First-principles data

initially unpassivated InP(110) with bromine adsorbed to an areal density of 10.9 atoms/nm², reaction HBr(g) → Br(surface) + 1/2 H2(g), lateral cell area of 1.47 nm²
functional: HSE06//r2SCAN+rVV10
remark: r2SCAN+rVV10 missed its lab check on metals; a rebuilt layer, which a real surface needn't reach
mean reaction energy (from zero up to this coverage): -0.64 eV